- Be3Cd3S5Se in P3m1, uniaxial strain ε = -1% along [0001]: r²SCAN electron effective mass 0.27 m_e
- Cs3ClBr2 in P-6m2: r²SCAN electron effective mass 0.41 m_e
- MnK2F4 in I4/mmm: LDA electron effective mass 0.53 m_e
- Ga3InO6 in Cm, biaxially strained by -2% in the (010) plane: LDA electron effective mass 0.20 m_e
- ZnCdS2 in P3m1: GGA-PBEsol electron effective mass 0.14 m_e
- BiCuTe2 in Pnma: r2SCAN+D3(BJ) electron effective mass 0.30 m_e
- GeSi2N4 in P21/m, +1% biaxial strain in the (010) plane, other dimensions held: GFN1-xTB (tight binding) electron effective mass 0.92 m_e
- Ta2ScY5O14 in C2/m: GGA-PBEsol (remark: doubtful) electron effective mass 2.25 m_e
- hexagonal WO3 in P6/mmm, pressurized to 3 GPa: GGA-PBEsol electron effective mass 0.24 m_e [measured: WO3 (P21/c) at ambient pressure: electron mass = 0.9 m_e (298 K, approximate value)]
- SnSi3O8 in C2: LDA electron effective mass 0.64 m_e
- HfCa4N4 in P-1: GGA-PBEsol electron effective mass 0.39 m_e
- SnGeN2 in Ima2, (001) biaxial strain, ε∥ = +1%, ε⊥ = 0: PBE+D3 (remark: doubtful: the differences between the cells may be largely numerical noise or rounding) electron effective mass 0.27 m_e
- GeSnS2Se2, sheet: GGA-PBEsol (remark: doubtful: the gap is so narrow that the bands may be inverted) electron effective mass 0.33 m_e
- Pb2ZrTiO6 in Imm2, +0.75% shear strain between [001] and [010]: GGA-PBE electron effective mass 0.94 m_e
- Ti2PbBaO6 in Amm2, pressurized to 9 GPa: GLLB-SC electron effective mass 0.81 m_e
- AuH4BiO4 in P2/m: PBE+D3(BJ) electron effective mass 0.94 m_e